First-principles data

Q: What does r²SCAN+D3(BJ)-ATM give for antimony incorporated on the sulfur sublattice (Sb_{S}) (site 1 of 6) in WVS3Se (space group P3m1, trigonal) (1 in 18)?
A: The mean density of states in a window of roughly ±0.4 eV centred on EF is 0.297 states/eV per atom, the electron spin polarization in an energy window around EF is -35.43 %, the total spin moment per cell is 6.576 Bohr magnetons and the maximum atom-resolved spin moment is 0.989 Bohr magnetons.